TiCoAgCu (space group P4mm), at 8 GPa by OFR2 -> DOS near E_F (about ±0.2 eV) 0.894 states/eV per atom, average Fermi velocity 2.109 10⁵ m/s
CuTeF6 (space group Fm-3m, #225) by DFT-LDA -> E_form -1.93 eV per atom
ordered Mg0.25Zn0.75S0.25Te0.75 (space group R3m, #160) by HSE06 hybrid DFT -> calculated lowest direct band-gap energy E_dir 2.098 eV
AgAu2Cu2 (space group C2/m, #12) by DFT (PBEsol) -> DOS near E_F (about ±0.4 eV) 0.285 states/eV per atom, arithmetic mean of the Voigt and Reuss shear moduli 31.51 GPa, Hill-averaged Young's modulus 88.63 GPa, highest phonon frequency at q = 0 for the cell used in the calculation 186.5 cm^-1, excess enthalpy over a mechanical mixture of C2/m Au3Cu2 and C2/m Ag3Cu2 -23.90 meV atom⁻¹, ν_H 0.406